Computed values

Within DFT (PBEsol), TiNbZr4Zn6 (I4/mmm) (remark: doubtful: the cell and its end members may not have kept one structure) is found to have an energy of mixing from TiZr2Zn3 and NbZr2Zn3 in the P4/mmm structure of 13.09 meV/atom.